First-principles data

formula; space group; system; theory; result; expt.
Li2BaSnS4; I-42m; -; r2SCANh; computed band gap 3.60 eV; band gap 3.07 eV (tetragonal)
Ti₂RbOTe₂; P4/mmm, #123; NSP calculation; r2SCAN+rVV10; volume 23.6 Å³ per atom; -